First-principles data

Np6PuN12 [R-3] by r2SCAN => density of electronic states at εF 0.26 per eV per atom
Hf₂SbAs [R3m] by r2SCAN => density of electronic states at εF 0.065 per eV per atom
Zr2Rh5Pt [Pbam] by r2SCAN => density of electronic states at εF 0.64 per eV per atom
Hf2AuZn6 [P-3m1] by r2SCAN => density of electronic states at εF 0.54 per eV per atom
IrFe₄Ti₅ [P4/mmm] by r2SCAN => density of electronic states at εF 0.55 per eV per atom
Pd₂LaSr [P2₁/m] by r2SCAN => density of electronic states at εF 0.61 per eV per atom
In₆PtCa [P4/mmm] by r2SCAN => density of electronic states at εF 0.31 per eV per atom
CaPd3Sn [Cmcm] by r2SCAN => density of electronic states at εF 0.46 per eV per atom
Pt₉Si₂Sb [P4/mmm] by r2SCAN => density of electronic states at εF 0.49 per eV per atom
AlGaBa₃Si₂ [Imm2] by r2SCAN => density of electronic states at εF 0.36 per eV per atom
SnGa₆Mg [Amm2] by r2SCAN => density of electronic states at εF 0.36 per eV per atom
Cu₄Pd₃Ni [Immm] by r2SCAN => density of electronic states at εF 0.63 per eV per atom
ZnRhZrSc [F4̄3m] by r2SCAN => density of electronic states at εF 0.64 per eV per atom
SrCuAgSi2 [I-4m2] by r2SCAN => density of electronic states at εF 0.31 per eV per atom
ZnAgY₃ [Cmcm] by r2SCAN => density of electronic states at εF 0.74 per eV per atom
Zn₃Pt₄Fe [Pmma] by r2SCAN => density of electronic states at εF 0.32 per eV per atom
PtRh₅Hf₂ [Pbam] by r2SCAN => density of electronic states at εF 0.60 per eV per atom
Cr₇NiO₁₂ [R3c] by r²SCAN+U => density of electronic states at εF 0.26 per eV per atom
Ta2CrSi6 [C222] by r2SCAN => density of electronic states at εF 0.15 per eV per atom
ZnMg [Pm3̄m] by r2SCAN => density of electronic states at εF 0.29 per eV per atom
Pt₂La₂Sr [P4/mbm] by r2SCAN => density of electronic states at εF 0.80 per eV per atom
PtRh₅Ti₂ [Pbam] by r2SCAN => density of electronic states at εF 0.62 per eV per atom
Ag₄MgCa [C2/m] by r2SCAN => density of electronic states at εF 0.36 per eV per atom
InMg₄Ba₂Ge₃ [P4̄m2] by r2SCAN => density of electronic states at εF 0.29 per eV per atom